Simulation summary

Formula & System & Method & Remark & Result \\
\hline
amorphous InGaZnO4 with 6.9 OH per nm² & reaction O-WF5* + H2O → O-WF4(OH)* + HF (co-reactant's ligand exchange; following O-H* + WF6 → O-WF5* + HF; the grafted W is bonded to one O and one OH of the surface), 1.16 nm² cell & r²SCAN+rVV10 & one patch of a glass that a learned potential made & ZPE(TS) − ZPE(adsorbed state) 0.01 eV; ZPE(TS) − ZPE(separated reactants) 0.11 eV; ΔZPE_ads before reaction 0.10 eV; zero-point correction to ΔE$_{rxn}$, from the separated reactants to the separated products 0.01 eV \\
gaseous BMe3(AsH3) & name: (arsine)trimethylboron & binary-encounter-Bethe (BEB) theory on Hartree-Fock orbitals with an ωB97M-V threshold & not checked against measurements & total electron-impact ionization cross section Q$_{ion}$(12 eV) 0.393 Å²; total electron-impact ionization cross section Q$_{ion}$(15 eV) 1.90 Å²; total electron-impact ionization cross section Q$_{ion}$(20 eV) 5.89 Å²; total electron-impact ionization cross section Q$_{ion}$(30 eV) 11.3 Å²; total electron-impact ionization cross section Q$_{ion}$(50 eV) 15.3 Å²; total electron-impact ionization cross section Q$_{ion}$(70 eV) 15.9 Å² \\
isolated slab with 12 metal-atom layers built from bulk ferroelectric Pca21 HfO$_{2}$ in the (001) orientation & spontaneous polarization along c, positive termination gains 1 F⁻ and negative termination has 1 O swapped for F, both per 26 Å² & r²SCAN+rVV10 & the same calculation in HSE06 missed its lab check; the k-mesh can miss a band edge & ionization energy (IE) from the bulk VBM at the face with positive polarization charge 7.00 eV; IE from the bulk valence band edge (P⁻ face) 7.38 eV \\
indium zinc oxide (amorphous, 1 In per 3 Zn) & Zn atom (bonded to 4 O; 3.27 Å from the defect) at an O vacancy (charge 0; the missing O was bonded to 2 In and 2 Zn; nearest metals In at 1.4 Å, Zn at 2.1 Å, In at 2.7 Å, Zn at 3.2 Å and Zn at 3.3 Å) & r²SCAN & not checked against measurements; a learned potential made the glass; includes a lasting rearrangement of the glass; with the core hole its sign may differ & Zn 1s XPS binding energy shift (initial-state approximation) referenced to the mean of all Zn sites in the defect-free film 0.44 eV; defect-induced initial-state shift in the Zn 1s binding energy of the same atom 0.24 eV \\